Compound, Space group, System, Method, Remark, Result
cubic Hf₃VC₄, Pm-3m, -, HSE03, -, density of states within about 0.2 eV of the Fermi level 0.253 states/eV per atom
tetragonal Pd₃In₂, I4/mmm, same cell size and shape as Pd₃Al₂, LDA, -, density of states within about 0.2 eV of the Fermi level 0.321 states/eV per atom
tetragonal LaRu₂GeP, I4mm, "+2% equibiaxial strain in (001), other strain components zero", mBEEF, -, "density of states within about 0.2 eV of the Fermi level 0.399 states/eV per atom; energy relative to the unstrained cell 12.94 meV/atom; mean in-plane stress, positive in tension 6.447 GPa"
orthorhombic W₂CuAl, Pmmm, same cell size and shape as Ti₂CuAl, BEEF-vdW, -, density of states within about 0.2 eV of the Fermi level 0.665 states/eV per atom; mean Fermi velocity 4.171 10⁵ m/s
Ti2NiAl3, P3m1, -, PBEsol, -, density of states within about 0.2 eV of the Fermi level 0.759 states/eV per atom
tetragonal HfV₂N, P4/nmm, -, WC, -, density of states within about 0.2 eV of the Fermi level 0.868 states/eV per atom
rhombohedral V₃Mo₃Sn₂, R32, -, LAK, -, density of states within about 0.2 eV of the Fermi level 0.472 states/eV per atom
fluorite-type PtAl₂, -, -1.2% uniaxial deformation along [001], OFR2, -, "density of states within about 0.2 eV of the Fermi level 0.395 states/eV per atom; mean Fermi velocity 9.869 10⁵ m/s; energy relative to the unstrained cell 0.761 meV/atom; uniaxial stress, positive in tension -1.185 GPa"
rhombohedral YPt₂Al, R-3m, -, PBEsol, -, density of states within about 0.2 eV of the Fermi level 0.472 states/eV per atom; mean Fermi velocity 6.339 10⁵ m/s; shear modulus (Hill average) 43.65 GPa; Young's modulus (Hill average) 116.5 GPa; elastic constant C11 216.9 GPa; elastic constant C12 111.9 GPa
Sr2BaAl, P4mm, on the lattice of Sr2CaAl, r2SCAN, -, density of states within about 0.2 eV of the Fermi level 0.789 states/eV per atom; mean Fermi velocity 2.922 10⁵ m/s
cubic TiRuIrGa, F-43m, -, PBEsol, -, density of states within about 0.2 eV of the Fermi level 0.119 states/eV per atom; shear modulus (Hill average) 127.0 GPa; Young's modulus (Hill average) 326.0 GPa; elastic constant C11 409.8 GPa; elastic constant C12 172.2 GPa; elastic constant C44 132.7 GPa
PdZn3, Cmcm, -, LDA, -, density of states within about 0.2 eV of the Fermi level 0.324 states/eV per atom
cubic Ti₃TaO, Pm-3m, -, r2SCAN, -, density of states within about 0.2 eV of the Fermi level 0.535 states/eV per atom
KPt2As2, I4/mmm, on the lattice of KCo2As2, PBEsol, -, "density of states within about 0.2 eV of the Fermi level 0.302 states/eV per atom; Drude plasma energy (mean over directions) 3.761 eV; Drude plasma energy (in the basal plane) 3.418 eV; Drude plasma energy (along c) 4.367 eV; resistivity times mean free path, ρλ (mean over directions) 21.70 10⁻¹⁶ Ω m²; resistivity times mean free path, ρλ (in the basal plane) 25.69 10⁻¹⁶ Ω m²"
orthorhombic Re₂CoSn₃, Cmmm, same cell size and shape as Mn₂CoSn₃, HSE06, "doubtful: the cells may be in different spin or electronic states, so their differences needn't come from the stated change", density of states within about 0.2 eV of the Fermi level 0.418 states/eV per atom
Ir2CuAl, P4/mmm, -, rev-vdW-DF2, -, density of states within about 0.2 eV of the Fermi level 0.932 states/eV per atom; mean Fermi velocity 3.087 10⁵ m/s